| formula | symmetry | case | functional | remark | computed Eg [eV] | experiment |
|---|---|---|---|---|---|---|
| NbTi2MoS8 | P-6m2 | - | GFN1-xTB (tight binding) | - | 0.00 | - |
| 3C-carborundum | F-43m | under biaxial strain of -1.5% in the (111) plane | PBE0@PBE | - | 2.82 | unstrained SiC (β (cubic, diamond-type), F-43m): band gap = 2.2 eV |
| B1 strontium monoselenide | - | - | GW (G0W0@PBE) | - | 3.48 | band gap = 3.81 eV (NaCl structure, 2 K, indirect, X-Gamma) |
| O14 Pb3 Sb2 W1 Zn3 | P321 | - | PBEsol+U | - | 2.38 | - |
| Cr1 Mn1 P2 S6 | C2 | - | rev-vdW-DF2 | - | 0.00 | - |
| Ga1 O3 Sc1 | R32 | - | GW (G0W0@PBE) | - | 5.32 | - |
| In1 Li2 Lu1 O4 | I-4m2 | - | HSEsol | - | 4.03 | - |
| N4 Nb1 Ta2 Ti1 | R3m | - | r2SCAN | - | 0.00 | - |
| Hf2 Nb3 | Fmmm | +1.5% (100) biaxial strain, out-of-plane dimension fixed | PBE | - | 0.00 | - |
| ordered Hf0.25Zr0.75Se2 | P-4m2 | under 2 GPa pressure | PBE0@PBE | doubtful: the step to a band edge, which was taken from another method's bands, may not hold here | 1.66 | - |
| germanium(II) selenide | - | ultrathin sheet | HSE06 | - | 1.26 | - |
| Nb2 Pd3 Se8 | Pbam | - | r2SCANh | - | 1.15 | - |
| MnS | I-4m2 | - | PBEsol | - | 0.72 | - |
| Al1 Lu2 O6 Sc1 | I4/m | under 4 GPa pressure | PBE | - | 3.63 | - |
| ordered AlP0.5As0.5 | R3m | under 8 GPa pressure | LDA | - | 1.13 | - |
| rutile tin(IV) oxide | - | - | HSE06@PBE | - | 3.05 | band gap = 3.6 eV (tetragonal) |